Calculated properties

With ωB97M-V/SMD//B3LYP-D4, we obtain for the sixth transition state in the aqueous cleavage of the Si-N bond of Si(NHSiH3)(NH2)2-NHSiH3 (a cluster model of silicon nitride) by HF2⁻ with NH4⁺ (3 further explicit waters, etchant at 1 mol/L, its parts already together, associative path; at this point: Si-N breaks) a bond order (Wiberg) of the Si–N linkage to the departing fragment of 0.20, a q_IAO(central Si) of 1.82 e and a leaving N atom charge (IAO) of -0.97 e.